DFT results

1. tetragonal Mg2ZnN2 in I4/mmm: DD-r2SCANH with spin-orbit coupling calculated band gap 1.70 eV
2. orthorhombic MgNi3Si2 in Imm2: GGA-PBEsol calculated density 5.54 g/cm3, formation energy with respect to competing phases 27 meV atom⁻¹, density of states at the Fermi level 0.28 per eV per atom